First-principles data

crystal & system & functional & remark & removal energy (at the easiest site found, with any ligands taken from the surface) [eV] \\
\hline
hydroxylated α-Al2O3(1-102), with 4.1 terminal OH and 4.1 bridging OH per nm², after replacing 8.2 OH per nm² by Br & removal of one surface atom as AlBr3(g), 1.22 nm² cell & HSE06//r²SCAN+rVV10 & not checked against measurements; a rebuilt layer, which a real surface needn't reach; an upper bound; the starting surface has a lower form & 2.00 \\